DFT results

[r²SCAN] Pt2SnY (No. 194): ΔEf = -1.09 eV per atom
[vdW-DF3-opt1] CuPt4RhTi6 (No. 139): ΔEf = -0.76 eV per atom
[optPBE-vdW] Ir3Sn4 (No. 166) (remark: doubtful: it includes the strain energy of another functional's geometry): ΔEf = -0.18 eV per atom
[SCAN+rVV10] AlNaS3SeZn2 (No. 8): ΔEf = -1.11 eV per atom
[PBEsol] ZrTaSi (P-62m): ΔEf = -0.70 eV per atom
[optB88-vdW] Co7Rh4Ru3 (No. 156) (remark: doubtful: it includes the strain energy of another functional's geometry): ΔEf = 0.10 eV per atom
[HSE06] GdIr4LuTi4 (No. 65): ΔEf = -0.92 eV per atom
[SG4] HfN4Sc5 (No. 12) (remark: doubtful: it includes the strain energy of another functional's geometry): ΔEf = -1.62 eV per atom
[PET-OMat-S (machine-learned potential)] Al4MgY (No. 164): ΔEf = -0.29 eV per atom
[optPBE-vdW] BaMo2Se3W (No. 11): ΔEf = -0.78 eV per atom
[PET-OMat-S (machine-learned potential)] NbPdSi (No. 189): ΔEf = -0.64 eV per atom
[BEEF-vdW] Al2ScTe4 (No. 74) (remark: doubtful: it includes the strain energy of another functional's geometry): ΔEf = -0.58 eV per atom
[MACE-MPA-0 (machine-learned potential)] Ge3Si3N8 (P3): ΔEf = -0.63 eV per atom
[r²SCAN] NaAg3ZrSe2S2 (Cmm2): ΔEf = -0.87 eV per atom
[N12] In4LaRu (No. 51) (remark: doubtful: it includes the strain energy of another functional's geometry): ΔEf = -0.39 eV per atom
[HSE06] Al4CaMg4N8Sr (No. 1): ΔEf = -1.16 eV per atom
[LDA] Cl2CsTl (No. 160) (remark: doubtful: it includes the strain energy of another functional's geometry): ΔEf = -1.55 eV per atom
[SevenNet-0 (machine-learned potential)] F5LuSr (No. 15): ΔEf = -4.05 eV per atom
[optB88-vdW] Al5Pd2Zr (No. 139) (remark: doubtful: it includes the strain energy of another functional's geometry): ΔEf = -0.68 eV per atom
[r²SCAN] Au3GaY4 (No. 8): ΔEf = -0.90 eV per atom
[PBEsol] Ga2In2Mg7 (No. 12): ΔEf = -0.08 eV per atom
[MACE-MPA-0 (machine-learned potential)] SnGeSi4N8 (Pm): ΔEf = -0.71 eV per atom
[MACE-MPA-0 (machine-learned potential)] Cr12Si3Sn (No. 202): ΔEf = -0.15 eV per atom
[PBEsol] Pb3ZnSTe3 (Amm2): ΔEf = -0.35 eV per atom
[r²SCAN] BeMg2SeTe2 (No. 8): ΔEf = -0.88 eV per atom
[SevenNet-0 (machine-learned potential)] Al2Co2IrPtTi2 (No. 115): ΔEf = -0.85 eV per atom
[PBEsol] Ta2TiW3Mo10 (Pmmm): ΔEf = -0.11 eV per atom
[r²SCAN] Fe3Ni5 (No. 65): ΔEf = -0.10 eV per atom
[MACE-MPA-0 (machine-learned potential)] CaCu3O4 (No. 65): ΔEf = -1.26 eV per atom
[rMS-RPBEl] Hf7C2N5 (I4/mmm) (remark: doubtful: it includes the strain energy of another functional's geometry): ΔEf = -1.49 eV per atom
[AM05] Hg2SnGeAs3P (P1) (remark: doubtful: it includes the strain energy of another functional's geometry): ΔEf = -0.09 eV per atom
[r²SCAN] Ge2Ru2Sm (No. 139): ΔEf = -0.65 eV per atom